Computed values

According to DD-r2SCAN, the complex formed by substitutional nitrogen and substitutional sulfur in cubic C (Fd-3m) (lowest-energy configuration for each charge state) has a relaxation volume (charge +2, Fermi level at the valence band top) of 8.7 Å³, a relaxation volume (charge +2, Fermi level at the conduction band bottom) of 10.5 Å³, a slope of the formation energy with tensile biaxial strain in the (001) plane (charge +2, Fermi level at the valence band top) of -458 meV/%, a slope of the formation energy with tensile strain under uniaxial stress along [110] (charge +2, Fermi level at the valence band top, minimum over orientations) of -288 meV/% and a slope of the formation energy with tensile strain under uniaxial stress along [110] (charge +2, Fermi level at the valence band top, maximum over orientations) of -165 meV/%.

At the HSE06 level, the complex formed by an oxygen atom occupying an arsenic lattice site and a zinc atom occupying a gallium lattice site in zinc-blende GaAs (F-43m) (lowest-energy configuration for each charge state) shows a relaxation volume (charge 0) of -16.5 Å³, a slope of the formation energy with tensile biaxial strain in the (001) plane (charge 0) of 85 meV/%, a slope of the formation energy with tensile strain under uniaxial stress along [110] (charge 0, minimum over orientations) of 11 meV/% and a slope of the formation energy with tensile strain under uniaxial stress along [110] (charge 0, maximum over orientations) of 72 meV/%.

At the DD-r2SCAN level, the complex formed by a scandium atom occupying a magnesium lattice site and a titanium atom occupying a magnesium lattice site in cubic MgO (Fm-3m) (lowest-energy configuration for each charge state) (remark: the pair may not be bound; not checked against measurements) shows a relaxation volume (charge +2, Fermi level at the valence band top) of 8.4 Å³ and a relaxation volume (charge +2, Fermi level at the conduction band bottom) of 29.1 Å³.

According to DD-r2SCAN, the complex formed by an aluminum atom occupying a hafnium lattice site and a tantalum atom occupying a hafnium lattice site in baddeleyite-type HfO2 (lowest-energy configuration for each charge state) (remark: not checked against measurements) has a relaxation volume (charge 0) of -7.9 Å³, a slope of the formation energy with tensile biaxial strain in the (001) plane (charge 0) of 265 meV/% and a slope of the formation energy with tensile strain under uniaxial stress along [100] (charge 0) of 55 meV/%.

At the r2SCAN level, the complex formed by a boron atom occupying a silicon lattice site and a beryllium atom occupying a silicon lattice site in 4H-SiC (lowest-energy configuration for each charge state) (remark: not checked against measurements) shows a relaxation volume (charge 0) of -6.0 Å³, a slope of the formation energy with tensile biaxial strain in the (001) plane (charge 0) of 207 meV/%, a slope of the formation energy with tensile strain under uniaxial stress along [100] (charge 0, minimum over orientations) of 50 meV/% and a slope of the formation energy with tensile strain under uniaxial stress along [100] (charge 0, maximum over orientations) of 122 meV/%.

According to DD-r2SCAN, the complex formed by a nitrogen atom occupying an oxygen lattice site and an yttrium atom occupying a hafnium lattice site in hafnon (HfSiO4) (lowest-energy configuration for each charge state) (remark: the pair may not be bound; not checked against measurements) has a relaxation volume (charge -2, Fermi level at the valence band top) of 12.8 Å³, a relaxation volume (charge -2, Fermi level at the conduction band bottom) of 5.0 Å³, a slope of the formation energy with tensile biaxial strain in the (001) plane (charge -2, Fermi level at the valence band top) of -236 meV/%, a slope of the formation energy with tensile strain under uniaxial stress along [100] (charge -2, Fermi level at the valence band top, minimum over orientations) of -117 meV/% and a slope of the formation energy with tensile strain under uniaxial stress along [100] (charge -2, Fermi level at the valence band top, maximum over orientations) of -106 meV/%.

According to HSE06, the complex formed by a magnesium atom occupying an indium lattice site and the phosphorus vacancy in zinc-blende InP (lowest-energy configuration for each charge state) has a relaxation volume (charge 0) of -12.1 Å³, a slope of the formation energy with tensile biaxial strain in the (001) plane (charge 0, minimum over orientations) of 30 meV/%, a slope of the formation energy with tensile biaxial strain in the (001) plane (charge 0, maximum over orientations) of 87 meV/%, a slope of the formation energy with tensile strain under uniaxial stress along [110] (charge 0, minimum over orientations) of 6 meV/% and a slope of the formation energy with tensile strain under uniaxial stress along [110] (charge 0, maximum over orientations) of 80 meV/%.

At the r2SCAN level, the complex formed by a magnesium atom occupying an aluminum lattice site and a silicon atom occupying an aluminum lattice site in θ-Al2O3 (lowest-energy configuration for each charge state) (remark: not checked against measurements) shows a relaxation volume (charge 0) of 2.9 Å³, a slope of the formation energy with tensile biaxial strain in the (001) plane (charge 0) of -86 meV/% and a slope of the formation energy with tensile strain under uniaxial stress along [100] (charge 0) of -29 meV/%.

According to r2SCAN, interstitial O next to a vacancy of Ca in CaSi (Cmcm) (remark: only metastable, as the same atoms are lower as a pair) has a relaxation volume (192-site supercell) of 4.6 Å³, a distance from the defect atom to the nearest Si atom of 1.66 Å, a distance from the O defect atom to the center of the vacant site of 2.49 Å and a Bader charge of the O defect atom of -1.62 e.

At the r2SCAN level, the complex formed by a lanthanum atom occupying a zirconium lattice site and a silicon atom occupying a hafnium lattice site in HfZrO4 (Pc) (ordered phase of the alloy, minimum-energy defect configuration at each q) (remark: not checked against measurements) shows a relaxation volume (charge -1, Fermi level at the valence band top) of 15.8 Å³, a relaxation volume (charge -1, Fermi level at the conduction band bottom) of 13.7 Å³, a slope of the formation energy with tensile biaxial strain in the (001) plane (charge -1, Fermi level at the valence band top) of -323 meV/% and a slope of the formation energy with tensile strain under uniaxial stress along [100] (charge -1, Fermi level at the valence band top) of -103 meV/%.

According to HSE06, the complex formed by a hafnium atom occupying an aluminum lattice site and a zirconium atom occupying an aluminum lattice site in wurtzite AlN (lowest-energy configuration for each charge state) (remark: not checked against measurements) has a relaxation volume (charge +1, Fermi level at the valence band top) of 17.7 Å³, a relaxation volume (charge +1, Fermi level at the conduction band bottom) of 24.7 Å³, a slope of the formation energy with tensile biaxial strain in the (001) plane (charge +1, Fermi level at the valence band top) of -302 meV/%, a slope of the formation energy with tensile strain under uniaxial stress along [100] (charge +1, Fermi level at the valence band top, minimum over orientations) of -123 meV/% and a slope of the formation energy with tensile strain under uniaxial stress along [100] (charge +1, Fermi level at the valence band top, maximum over orientations) of -84 meV/%.

According to HSE06, Sn on Ga's site next to interstitial F in wurtzite GaN (P63mc) (in its lowest form at each charge) (remark: not checked against measurements) has a relaxation volume (charge 0) of 13.9 Å³, a slope of the formation energy with tensile biaxial strain in the (001) plane (charge 0) of -273 meV/%, a slope of the formation energy with tensile strain under uniaxial stress along [100] (charge 0, minimum over orientations) of -97 meV/% and a slope of the formation energy with tensile strain under uniaxial stress along [100] (charge 0, maximum over orientations) of -84 meV/%.

According to r2SCAN, the complex formed by a copper atom occupying a zinc lattice site and a silicon atom occupying a zinc lattice site in wurtzite ZnO (P63mc) (lowest-energy configuration for each charge state) (remark: not checked against measurements) has a relaxation volume (charge +2, Fermi level at the valence band top) of 2.1 Å³, a relaxation volume (charge +2, Fermi level at the conduction band bottom) of 5.4 Å³, a slope of the formation energy with tensile biaxial strain in the (001) plane (charge +2, Fermi level at the valence band top) of -87 meV/%, a slope of the formation energy with tensile strain under uniaxial stress along [100] (charge +2, Fermi level at the valence band top, minimum over orientations) of -29 meV/% and a slope of the formation energy with tensile strain under uniaxial stress along [100] (charge +2, Fermi level at the valence band top, maximum over orientations) of -10 meV/%.

At the DD-r2SCAN level, the complex formed by substitutional tin and substitutional zinc in diamond cubic Si (lowest-energy configuration for each charge state) shows a relaxation volume (charge -2, Fermi level at the valence band top) of 12.6 Å³, a relaxation volume (charge -2, Fermi level at the conduction band bottom) of 18.0 Å³, a slope of the formation energy with tensile biaxial strain in the (001) plane (charge -2, Fermi level at the valence band top) of -98 meV/%, a slope of the formation energy with tensile strain under uniaxial stress along [110] (charge -2, Fermi level at the valence band top, minimum over orientations) of -49 meV/% and a slope of the formation energy with tensile strain under uniaxial stress along [110] (charge -2, Fermi level at the valence band top, maximum over orientations) of -43 meV/%.

At the r2SCAN level, the complex formed by a carbon atom occupying an oxygen lattice site and a lanthanum atom occupying a zirconium lattice site in monoclinic ZrO2 (P21/c) (lowest-energy configuration for each charge state) (remark: not checked against measurements) shows a relaxation volume (charge 0) of 18.8 Å³.

At the DD-r2SCAN level, the complex formed by a silicon atom occupying an indium lattice site and a zinc atom occupying a gallium lattice site in CuAu-I ordered InGaAs2 (P-4m2) (ordered phase of the alloy, minimum-energy defect configuration at each q) (remark: not checked against measurements) shows a relaxation volume (charge 0) of -15.7 Å³, a slope of the formation energy with tensile biaxial strain in the (001) plane (charge 0) of 44 meV/% and a slope of the formation energy with tensile strain under uniaxial stress along [100] of the tetragonal cell (charge 0) of 22 meV/%.